Simulation summary

* orthorhombic Ca2Sb2O7 (calcium pyroantimonate) (space group Imma, No. 74): r²SCAN percentage change in lattice constant a for a volume change of 1% 0.29, percentage b-axis strain at 1% volumetric strain 0.32, percent change in lattice parameter c per 1% change in volume 0.39
* CaNiRuO6 (space group C2), at 600 K: r2SCAN+U frequency at which the normalised accumulated lattice thermal conductivity reaches 50% 71 cm^-1, frequency at which the normalised accumulated lattice thermal conductivity reaches 90% 182 cm^-1
* triclinic Gd4Zr3O12 (space group P-1, No. 2): r²SCAN pressure shift rate of the highest-frequency vibrational mode 4.2 cm-1/GPa, mode Grüneisen parameter of the highest-frequency phonon 0.99, smallest Gruneisen parameter of phonon modes at 50 cm-1 and above -0.5, bulk modulus of elasticity 165 GPa
* RbAsF6 (space group R-3), electrons: r2SCAN with spin–orbit coupling maximum S²σ/τ at 300 K 3.8 ×10¹⁰ W/(m K² s), maximum S²σ/τ at 600 K 9.8 ×10¹⁰ W/(m K² s), maximum S²σ/τ at 900 K 16 ×10¹⁰ W/(m K² s)
* monoclinic SrMnTi(PO4)3 (space group Cc, No. 9): r2SCAN+U and HSE06 wavenumber ν̃ of the most intense IR line 944 cm^-1, band strength A of the most intense IR absorption 1982 km/mol, total infrared intensity 22085 km/mol, largest ωLO among the polar modes 1245 cm^-1
* tetragonal SrCrF4 (space group I4/mcm, No. 140), at 300 K: r2SCAN+U single-grain lattice thermal conductivity κl (a axis, 100 nm grain) 2.7 W/(m·K), grain-interior phonon thermal conductivity parallel to b at 100 nm grain size 2.7 W/(m·K), lattice contribution to the thermal conductivity along c within one grain of size 100 nm 3.0 W/(m·K)
* monoclinic Na2Cu4S3 (space group C2/m, No. 12), mobile electrons: r2SCAN with spin–orbit coupling (remark: The undoped crystal's own electrons and holes change the coefficient by 10 μV/K or more up to 10¹⁸ per cm³ at 300 K, up to 10²⁰ at 600 K and up to 10²⁰ at 900 K, and the second set's often at heavier doping and lower temperature too. Those values, of which some even have their sign reversed, hang on the gap, and on giving electrons and holes the same relaxation time. r2SCAN usually makes a gap too narrow. HSE06 gives these bands a gap of 0.78 eV) thermoelectric power (TEP) at 600 K with doping of 1e+18 per cubic centimetre 44 uV/K, thermoelectric power (TEP) at 600 K with doping of 1e+19 per cubic centimetre -33 uV/K, thermoelectric power (TEP) at 600 K with doping of 1e+20 per cubic centimetre -146 uV/K, thermoelectric power (TEP) at 600 K with doping of 1e+21 per cubic centimetre -61 uV/K
* monoclinic KLiTmF5 (space group P21/c, No. 14): r²SCAN root-mean-square displacement of thulium atoms along a at 298 K 0.075 Å, Tm rms displacement from equilibrium along b, ⟨u_b²⟩^(1/2), at 298 K 0.081 Å, rms displacement of Tm along c at 298 K 0.075 Å, root-mean-square displacement of fluorine atoms along a at 298 K 0.104 Å, F rms displacement from equilibrium along b, ⟨u_b²⟩^(1/2), at 298 K 0.117 Å, rms displacement of F along c at 298 K 0.105 Å